Task: estimate the r²SCAN+rVV10 result for the reaction Si-H* + ZnEt2 → Si-ZnEt* + C2H6 (ligand exchange on a hydrogen-ended surface) on 4H-SiC(0001) fully terminated by H on the top-layer Si atoms, one per atom (computational cell spanning 0.98 nm^2) (remark: on the hexagonally stacked one of this polytype's two terraces).
Answer: newly formed Zn–Si bond distance in the final state 2.36 Å